Within hybrid DFT (HSE06), BaPb5HfO8 (Immm) (remark: doubtful: the cell and its end members may not have kept one structure) is found to have an energy relative to the composition-weighted average of Ba6HfO8 and Pb6HfO8 in their Fm-3m forms of -4.548 meV/atom.